| compound | space group | case | method | remark | result |
|---|---|---|---|---|---|
| stannite copper cadmium germanium selenide | I4̄2m | substitutional Na on the Ge site (Na_{Ge}), on 1 of 4 sublattice sites | N12 | - | calculated gap between filled and empty levels 0.000 eV |
| CdB2GeO6 | R-3 | Sb substituting for Cd, 1 in 4 | HSE | - | calculated gap between filled and empty levels 0.000 eV |
| Pb2As3O6Br | P21/m | Sn substituting for As (site 1 of 3), 1 in 12 | r2SCAN0 | - | calculated gap between filled and empty levels 2.586 eV; net spin moment of the cell 1 μB; largest spin moment on one atom 0.374 μB |
| zincblende mercuric selenide | - | substitutional W on the Hg site (W_{Hg}), on 1 of 16 sublattice sites | HSEsol | doubtful: the moment doesn't fit the electron count, so bands are partly filled on this k-mesh | calculated gap between filled and empty levels 0.000 eV; net spin moment of the cell 1.75 μB; largest spin moment on one atom 1.259 μB |
| Cd2Hg3STe4 | Cm | - | HSE | - | calculated gap between filled and empty levels 0.144 eV |
| SSe₇Sn₃Zr | P1 | neutral Se-on-Sn antisite defect (Se_{Sn}) (site 1 of 3), 24-atom host supercell | LDA | - | calculated gap between filled and empty levels 0.000 eV |
| ordered Hg₀.₆Zn₀.₄Se₀.₄Te₀.₆ | Cm | neutral Hg-on-Zn antisite defect (Hg_{Zn}) (next to 2 Se and 2 Te), 30-atom host supercell | r²SCAN | - | calculated gap between filled and empty levels 0.000 eV |
| Mg2Co3CuO8 | R3m | Ir substituting for Co, 1 in 6 | vdW-DF-C09 | doubtful: the moment doesn't fit the electron count, so bands are partly filled on this k-mesh | calculated gap between filled and empty levels 0.000 eV |
| PtSe₆Sn₂ | C2/m | substitutional Bi on the Se site (Bi_{Se}) (next to 1 Pt and 2 Sn), on 1 of 18 sublattice sites | HSE | - | calculated gap between filled and empty levels 0.000 eV |
| CdHg5Te6 | P1 | - | HSE | - | calculated gap between filled and empty levels 0.124 eV |
| GePb₄Te₅ | C2/m | neutral Te vacancy (V_{Te}) (site 2 of 3), 30-atom host supercell | GGA-PBEsol | - | calculated gap between filled and empty levels 0.163 eV; calculated widest gap near the Fermi level 0.267 eV |
| scheelite-type barium tungsten oxide | I4₁/a | substitutional Ir on the W site (Ir_{W}), on 1 of 4 sublattice sites | DD-RSH-CAM | - | calculated gap between filled and empty levels 3.675 eV; net spin moment of the cell 1 μB; largest spin moment on one atom 0.493 μB |
| θ-aluminium oxide | - | substitutional Mo on the Al site (Mo_{Al}) (6-fold site), on 1 of 12 sublattice sites | LDA | - | calculated gap between filled and empty levels 1.242 eV |
| YAM (yttrium aluminum monoclinic) | - | neutral O vacancy (V_{O}) (site 4 of 9), 60-atom host supercell | WC | - | calculated gap between filled and empty levels 2.136 eV |
| ZnSnO3 | R32 | neutral F interstitial, 40-atom cell | DD-r2SCANH | - | calculated gap between filled and empty levels 0.000 eV; net spin moment of the cell 1 μB; largest spin moment on one atom 0.112 μB |
| Ba₂Bi₂Ge | C2/m | - | WC | - | calculated gap between filled and empty levels 0.000 eV |
| CdPb₅Se₃Te₃ | Pmm2 | neutral Te-on-Pb antisite defect (Te_{Pb}) (site 1 of 5), 24-atom host supercell | HSEsol | doubtful: the moment doesn't fit the electron count, so bands are partly filled on this k-mesh | calculated gap between filled and empty levels 0.000 eV; net spin moment of the cell 0.523 μB; largest spin moment on one atom 0.208 μB |
| CoGaMo | F4̄3m | substitutional W on the Mo site (W_{Mo}), on 1 of 8 sublattice sites | SCAN+rVV10 | - | calculated gap between filled and empty levels 0.161 eV |
| CGe₃Si₂Sn₂ | Cmm2 | neutral C vacancy (V_{C}) (next to 4 Sn), 32-atom host supercell | HSE | - | calculated gap between filled and empty levels 0.000 eV |
| NbAs2 | C2/m | Cu substituting for As (8-fold site), 1 in 24 | TM | - | calculated gap between filled and empty levels 0.000 eV |
| Al₄Ga₄N₇P | Pm | - | GGA-PBEsol | - | calculated gap between filled and empty levels 0.000 eV |
| K2Sc2As2O | I4/mmm | - | r2SCAN+rVV10 | - | calculated gap between filled and empty levels 0.102 eV |
| chalcopyrite CuInS2 | I-42d | - | LDA | - | calculated gap between filled and empty levels 0.190 eV |
| fergusonite yttrium orthotantalate | C2/c | substitutional Ga on the Ta site (Ga_{Ta}), on 1 of 4 sublattice sites | DD-RSH-CAM | - | calculated gap between filled and empty levels 3.983 eV; net spin moment of the cell 2 μB; largest spin moment on one atom 0.825 μB |